amorphous SiO2 dried to 1.4 free OH per nm², with strained Si atoms exposed, reaction O-H* + HfCl4 → O-HfCl3* + HCl at a full inhibitor layer of aniline (bound by aniline → C6H6N* + H*; 1.4 per nm²), less one molecule per cell,, 1.45 nm² supercell, gas pressure 10 Pa / transition-state theory on rev-vdW-DF2//r²SCAN+rVV10 (remark: not checked against measurements; one patch of a glass that a learned potential made; the slab has a lower form; with estimated vibrations) / log10 of net reaction events per site per second at 150 °C, disregarding competing reactions -0.2 / log10 of net reaction events per site per second at 250 °C, disregarding competing reactions 0.2 / log10 of net reaction events per site per second at 350 °C, disregarding competing reactions 0.1
bilayer of H-MoSTe (Te-Mo-S from the bottom) on WSe2 in AbA AbA stacking, stacking notation starts at the bottom, capitals mark anions, common in-plane lattice imposed on the layers / DFT (LDA) (remark: not checked against measurements) / relative energy with respect to AbA BcB stacking 62.01 meV per unit cell / interlayer distance between facing atomic planes 3.991 angstrom / electrostatic potential step Δφ across the slab (vacuum above minus below) -1356.2 mV
BHF adsorbed on Rh(211) / rev-vdW-DF2 (remark: some starts fell apart, so it may be short-lived) / d_min(B–Rh), adsorbate B to surface Rh 2.17 angstrom / intramolecular B–H bond length of the adsorbed species 1.22 angstrom / intramolecular B–F bond length of the adsorbed species 1.35 angstrom
InGaZnO4 in a low-density amorphous state at 5.53 g/cm³, O atom (bonded to 1 In, 1 Ga and 2 Zn; 3.27 Å from the defect) at an O vacancy (charge +2; the missing O was bonded to 2 In and 1 Ga; nearest metals In at 2.5 Å, Ga at 3.0 Å, In at 3.0 Å, Zn at 3.1 Å and In at 3.3 Å) / DFT-r2SCAN (remark: such values missed their lab check; a learned potential made the glass) / electric quadrupole coupling constant C_Q of the O-17 nucleus 2.58 MHz / η (EFG) 0.23